Calculated properties

Calculations on Zn substituting for Bi in DyBi2O4Cl (space group P4/mmm) (1 in 8) with DFT-PBE yield a M_tot per cell of 21 Bohr magnetons and a largest on-site spin moment of 4.946 Bohr magnetons.
Calculations on an I-on-Se substitution (I_Se) (site 5 of 7) in Sn4SSe7 (space group P3m1) (1 of 21 replaced) with PBE+D3(BJ) (remark: doubtful) yield a M_tot per cell of 0.258 Bohr magnetons and a largest on-site spin moment of 0.018 Bohr magnetons.
With DFT (r2SCAN), we obtain for N substituting for O (site 1 of 2) in Rb3NbO8 (space group I-42m) (1 in 16) a M_tot per cell of 1 Bohr magnetons and a largest on-site spin moment of 0.503 Bohr magnetons.
With DFT-PBEsol, we obtain for a neutral Zn vacancy in NaZnAs (space group P4/nmm) (under +2.25% of biaxial strain in the (001) plane, 24-atom cell) (remark: doubtful) a M_tot per cell of 0.400 Bohr magnetons and a largest on-site spin moment of 0.033 Bohr magnetons.
With DFT-PBE, we obtain for a neutral Hf vacancy in HfZrO4 (space group P-4m2) (24-atom cell) a M_tot per cell of 4.001 Bohr magnetons and a largest on-site spin moment of 0.577 Bohr magnetons.
With LDA (VWN), we obtain for a Bi-on-S substitution (Bi_S) (site 1 of 3) in SnTi2S6 (space group P-3m1) (16.7% Bi substitution) (remark: doubtful) a M_tot per cell of 0.000 Bohr magnetons and a largest on-site spin moment of 0.000 Bohr magnetons.
Calculations on a S-on-Br substitution (S_Br) in rocksalt RbBr (space group Fm-3m) (25% S substitution) with SCAN yield a M_tot per cell of 1 Bohr magnetons and a largest on-site spin moment of 0.479 Bohr magnetons.
With DFT-PBEsol, we obtain for a neutral vacant Cd site (Va_Cd) in rocksalt CdO (32-atom simulation cell) a M_tot per cell of 2.027 Bohr magnetons and a largest on-site spin moment of 0.135 Bohr magnetons.
Calculations on a neutral Se antisite on the Sb site (Se_Sb) (next to 4 Se and 2 Te) in Sb4Se3Te3 (space group Pm) (40-atom simulation cell) with vdW-DF-cx (remark: doubtful) yield a M_tot per cell of 0.283 Bohr magnetons and a largest on-site spin moment of 0.075 Bohr magnetons.
With revPBE, we obtain for a Zr-on-Sc substitution (Zr_Sc) (site 2 of 2) in LaSc2BiO6 (space group R3) (25% Zr substitution) a M_tot per cell of 0.990 Bohr magnetons and a largest on-site spin moment of 0.487 Bohr magnetons.
Calculations on Sn substituting for Al in FeAl2F9 (space group P-3m1) (16.7% Sn) with WC yield a M_tot per cell of 14 Bohr magnetons and a largest on-site spin moment of 4.059 Bohr magnetons.
With DFT (r2SCAN), we obtain for a neutral H interstitial defect (H_i) in β-Si3N4 (28-atom simulation cell) (remark: doubtful) a M_tot per cell of 0.109 Bohr magnetons and a largest on-site spin moment of 0.009 Bohr magnetons.
With DFT-PBE, we obtain for a neutral vacant Hf site (Va_Hf) in KLiHfN2 (space group Pmm2) (30-atom simulation cell) a M_tot per cell of 3.998 Bohr magnetons and a largest on-site spin moment of 0.391 Bohr magnetons.
Calculations on a Br-on-S substitution (Br_S) (site 2 of 2) in α-NaS (16.7% Br substitution) with DFT-PBE (remark: doubtful) yield a M_tot per cell of 0.200 Bohr magnetons and a largest on-site spin moment of 0.080 Bohr magnetons.
With PBE+D3(BJ), we obtain for a neutral vacant H site (Va_H) in a sheet of LiOH (24-atom simulation cell) a M_tot per cell of 1 Bohr magnetons and a largest on-site spin moment of 0.946 Bohr magnetons.
Calculations on a N-on-O substitution (N_O) in PbSb2O6-type CaSb2O6 (2.08% N substitution) with DFT (LDA) yield a M_tot per cell of 1 Bohr magnetons and a largest on-site spin moment of 0.759 Bohr magnetons.